[r2SCAN] orthorhombic Fe1 Ir3 Mn5 [Cmcm, #63]: largest atomic magnetic moment = 3.63 Bohr magnetons, saturation magnetization = 0.00 T, magnitude of the spin polarization at the Fermi level = 0.00 %, E(lowest non-FM order) − E(FM) = -213 meV per magnetic atom
[HSE06] monoclinic Fe2 O5 V1 [C2/c, #15]: largest atomic magnetic moment = 4.00 Bohr magnetons, saturation magnetization = 0.00 T, E(lowest non-FM order) − E(FM) = -67 meV per magnetic atom